Cu1 Mn1 Zr2 (space group Immm) by r2SCAN-L (remark: doubtful: it includes the strain energy of another functional's geometry) => formation energy from the elements -0.08 eV/atom
C28H20F4N6 (space group P21/m), at 1.5 GPa by PET-OMAD-S+D3(BJ) (machine-learned potential) (remark: without LO-TO splitting) => highest optical phonon frequency at Γ 3286 cm^-1
AuRh7 (space group Fm-3m), -1.2% uniaxial strain along [110] by PBEsol => mean atomic volume 13.8 Å³/atom
hexagonal dilithium peroxide, +0.75% uniaxial strain along [1-100] by r2SCAN => median photon energy hν for optical transitions 10.47 eV, energy relative to the unstrained structure -0.048 meV/atom, uniaxial stress (tension positive) 1.368 GPa
post-perovskite Fe2O3 (space group Cmcm), +1.2% biaxial strain in the (010) plane by PET-OMat-S (machine-learned potential) => energy relative to the unstrained structure 3.137 meV/atom, average of the two in-plane principal stresses (tension taken as positive) 4.064 GPa
At1 Ba1 Li1 O6 Sr1 (space group F-43m) by r2SCAN => mean atomic volume 13.8 Å³/atom
Ca1 Mg1 Rb2 Sb2 (space group P-4m2), on the lattice of Rb2CaMgBi2 by PBEsol => elastic constant C33 22.44 GPa, elastic constant C44 8.27 GPa, Poisson's ratio ν_H in the Hill approximation 0.222, isotropic aggregate V_P 2.965 km s⁻¹, transverse elastic wave velocity in the polycrystal 1.772 km s⁻¹, θ_D from the mean sound velocity 173.5 K
HgS (mercury(II) sulfide) (space group P3m1) by MS1 => computed energy band gap 0.00 eV [observed: HgS (hexagonal, P3121): band gap = 2.0 eV (300 K)]
Ag7 In1 (space group Fm-3m) by SevenNet-0 (machine-learned potential) => formation energy from the elements -0.03 eV/atom
Co4 Cu3 Fe1 (space group Pmmm), +1% biaxial strain in the (100) plane by PBEsol+DMFT => highest long-lived on-site d-electron moment in the paramagnetic (PM) phase 2.205 μB, maximum equal-time d-shell moment 2.559 μB
δ-AuSn (space group P63/mmc), +1.5% uniaxial strain along [0001], other dimensions held by AM05 => D(E) averaged from about 0.2 eV below to about 0.2 eV above E_F 0.336 states/eV per atom, Fermi velocity averaged over the Fermi surface 11.62 10⁵ m/s
ordered Cd2Mn3Te0.5S1.5Se3 (space group Pm) by PBEsol+DMFT => highest long-lived on-site d-electron moment in the paramagnetic (PM) phase 4.800 μB, maximum equal-time d-shell moment 4.821 μB